First-principles data

formula, functional, remark, thermodynamic threshold (T = 0 K) [eV]
the gas-phase ion-pair formation e⁻ + BMe(NEt2) → B(NEt2)⁺ + CH3⁻ + e⁻, PBE0-D3(BJ)//ωB97X-D3(BJ), not checked against measurements, 10.84